BiMoO₄ (space group Pnna, orthorhombic) by r²SCAN (remark: the magnetic order is undecided) → highest magnetic moment on any atom 0.48 μB, magnetisation μ0M 0.13 T, FM stabilisation energy against the most favourable competing order 3 meV per magnetic atom